Simulation summary

Crystal; Symmetry; Functional; Remark; Result
monoclinic PbTi3O7(001) on top of rhombohedral Al6Ge5(11-20); -; r2SCAN+rVV10; -; "work of separation 1.54 J/m²; shortest distance across 1.73 Å; interface dipole -0.718 eV"
amorphous Sr0.6Y0.4O1.2/4H-SiC interface; -; r²SCAN; a learned potential made the glass; "insulator density 4.46 g/cm³; insulator's optical permittivity 3.41"
cubic HfN(100)/cubic Rb2TeCl6(100); -; r2SCAN+rVV10 with HSE06 band edges; this method failed a lab check: a barrier's change between two metals on one substrate; "electron barrier 1.36 eV; hole barrier 1.72 eV"
orthorhombic MoO3(100)/rhombohedral KPrO2(0001), fit 2; -; r2SCAN+rVV10 with HSE06 band edges; 4f levels left out; "valence offset (film less substrate) -1.88 eV; conduction offset (film less substrate) -3.70 eV"
fcc Au(111)/trigonal BaSb2O6(10-11); -; r2SCAN+rVV10 with HSE06 band edges; this method failed a lab check: a barrier's change between two metals on one substrate; "electron barrier 1.49 eV; hole barrier 3.38 eV"
bcc K(110)/pyrochlore Gd2Sn2O7(110); -; r2SCAN+rVV10 with HSE06 band edges; "this method failed a lab check: a barrier's change between two metals on one substrate; 4f levels left out"; "electron barrier 1.14 eV; hole barrier 3.41 eV"
bcc Mo(110) on top of double perovskite Ca3WO6(001), fit 3; -; r2SCAN+rVV10; this method failed a lab check: work of separation; work of separation 1.75 J/m²
CaFe2O4-type SrY2O4(100) on top of cubic Ge(111), fit 3; -; r2SCAN+rVV10; -; "work of separation 0.959 J/m²; shortest distance across 1.88 Å; interface dipole -2.67 eV"
tetragonal Sn(101) on top of tetragonal Nb3B2(110); -; r2SCAN+rVV10; -; "work of separation 3.20 J/m²; shortest distance across 2.92 Å; contact potential -0.634 eV"
fcc Pt(100) on top of cubic SrTiO3(100); -; r2SCAN+rVV10; -; shortest distance across 2.14 Å
ReSi3 on amorphous HfO2; -; r2SCAN with HSE06 band edges; "a learned potential made the glass; doubtful"; hole barrier 4.12 eV
orthorhombic BaTiO3(010)/hexagonal PbI2(0001) [4H polytype]; -; r2SCAN+rVV10 with HSE06 band edges; -; "valence offset (film less substrate) -0.380 eV; conduction offset (film less substrate) 0.936 eV"
Si0.59375Ge0.375Sn0.03125/Si heterojunction, pseudomorphic on Si(001); -; HSE06 + SOC; -; "electron barrier from the first layer into the second -0.121 eV; hole barrier from the first layer into the second 0.516 eV; calculated first layer's gap 0.727 eV; calculated second layer's gap 1.12 eV"
tetragonal Ta2Si(101) on top of ilmenite-type CaSnO3(01-12); -; r2SCAN+rVV10; -; "shortest distance across 1.88 Å; interface dipole 1.21 eV"
monoclinic Y2Si2O7(110) on top of cubic Ge(100), fit 2; -; r2SCAN+rVV10; -; "work of separation 0.792 J/m²; shortest distance across 2.00 Å; interface dipole -0.957 eV"
hexagonal Si3N4(10-10)/rock-salt MgO(100); -; r2SCAN+rVV10 with HSE06 band edges; -; "valence offset (film less substrate) 1.80 eV; conduction offset (film less substrate) 0.897 eV"
tetragonal TlAlF4(001)/tetragonal KAlF4(001); -; r2SCAN+rVV10 with HSE06 band edges; -; "valence offset (film less substrate) 2.25 eV; conduction offset (film less substrate) -2.18 eV"
orthorhombic HfZn5; Cmmm; r²SCAN; -; "shear modulus 55 GPa; Young's modulus 141 GPa"
rock salt-structured NbC(110) covered by AgMg(110); -; r2SCAN+rVV10; -; "work of separation 3.31 J/m²; work of adhesion (at most twice the metal's surface energy) 2.18 J/m²; contact angle 0 degrees; spacing 2.15 Å"
eulytite-type Bi4Ge3O12(110)/rhombohedral NaYS2(10-11); -; r2SCAN+rVV10 with HSE06 band edges; -; "valence offset (film less substrate) -1.67 eV; conduction offset (film less substrate) -0.270 eV"
tetragonal TiAlN2(110) [rock salt (100)] on top of fcc Cu(111), fit 2; -; r2SCAN+rVV10; -; "work of separation 1.89 J/m²; shortest distance across 2.09 Å; contact potential -2.35 eV"
fcc Al(110) on top of monoclinic GeS2(001); -; r2SCAN+rVV10; -; "shortest distance across 2.22 Å; interface dipole -0.705 eV"
tetragonal Sn(110)/hexagonal CdSe(10-10); -; r2SCAN+rVV10 with HSE06 band edges; this method failed a lab check: a barrier's change between two metals on one substrate; "electron barrier 0.142 eV; hole barrier 1.32 eV"
I41/a CaZnF4(101) on Pnma YCuS2(100); -; r2SCAN+rVV10; -; "work of separation 1.25 J/m²; shortest distance across 2.08 Å; interface dipole -0.815 eV"